CaAg4Cl6 (space group Cm); r2SCAN+rVV10; electron effective mass along the a axis 0.32 mₑ; b-axis electron effective mass 0.38 mₑ; conduction-band effective mass normal to the (001) plane 0.42 mₑ